DFT results

With r2SCAN+D4, we obtain for the point defect O_N (site 1 of 2) in Al4N3P (space group No. 36) (substituted fraction x = 1/18) (remark: doubtful: it includes the strain energy of another functional's geometry) an energy of substitution of -1.36 eV.
Calculations on the point defect Pd_Ni (site 1 of 2) in kagome-staircase Ni3O8V2 (substituted fraction x = 1/6) with r²SCAN (remark: doubtful: the run may have ended in a false, metastable or unconverged electronic or spin state) yield an energy of substitution of 2.93 eV.
Calculations on the point defect Ge_As in AsAuN2Ti4 (space group No. 187) (substituted fraction x = 1/4) with r²SCAN yield an energy of substitution of 0.72 eV.
With r²SCAN, we obtain for Ca substituting for Mg in MgAuCuO4 (space group Imma) (1 in 4) an energy of substitution of -0.79 eV.
With r2SCAN+rVV10, we obtain for the point defect Co_Si (site 4 of 10) in Ge2Si5Sn (space group No. 156) (substituted fraction x = 1/30) an energy of substitution of 1.82 eV.
Calculations on the point defect Hg_Ga (site 7 of 7) in As3Ga7P4 (space group No. 8) (substituted fraction x = 1/14) with revTPSS (remark: doubtful: it includes the strain energy of another functional's geometry) yield an energy of substitution of 1.82 eV.
Calculations on S substituting for As in CdSnGePAs (space group P1) (1 in 7) with PET-OMat-S (machine-learned potential) yield an energy of substitution of -0.41 eV.
Calculations on the point defect Cu_Pt in AuLa2PtZn4 (space group No. 38) (substituted fraction x = 1/4) with r²SCAN yield an energy of substitution of 1.80 eV.
With rVV10, we obtain for the point defect Bi_Te in Se4TeV (space group No. 12) (substituted fraction x = 1/6) an energy of substitution of -0.51 eV.
With vdW-DF, we obtain for the point defect P_N (4-fold site) in Hf4N5 (space group No. 87) (substituted fraction x = 1/20) (remark: doubtful: it includes the strain energy of another functional's geometry) an energy of substitution of 2.65 eV.
Calculations on Ni substituting for Au (next to 6 Ga and 3 Sc) in ScAuGa (space group P31m) (1 in 9) with LDA (remark: doubtful: it includes the strain energy of another functional's geometry) yield an energy of substitution of -0.05 eV.
Calculations on the point defect C_N in HfNTi (space group No. 156) (substituted fraction x = 1/9) with MACE-MPA-0 (machine-learned potential) yield an energy of substitution of 1.85 eV.